DFT results

r2SCAN gives the (110) surface of Be2GeO4 (I-4) a surface energy of 1.71 J/m^2. r2SCAN+rVV10 predicts that the (0001) surface of S$_5$Sn$_4$Sr$_3$ (R$\bar{3}$m) has a surface energy of 0.62 J/m^2. r2SCAN+rVV10 gives the (100) surface of BiBrNd (P4/nmm) a surface energy of 0.43 J/m^2. r2SCAN predicts that the (110) surface of BaO$_9$Pb$_2$Si$_3$ (C2/c) (remark: perhaps lowered by a distortion) has a surface energy of 0.50 J/m^2. r2SCAN predicts that the (116) surface of Cu$_2$Ga$_8$Sr (I4/mmm) has a surface energy of 0.92 J/m^2. r2SCAN gives the (100) surface of Pt$_2$SSe (P$\bar{4}$m2) a surface energy of 0.95 J/m^2. r2SCAN+U gives the (302) surface of NaNbSb2O6 (Pa-3) (remark: may be polar) a surface energy of 0.80 J/m^2. r2SCAN+rVV10 gives the (213) surface of In$_2$S$_2$Se (I4$_1$md) a surface energy of 0.58 J/m^2.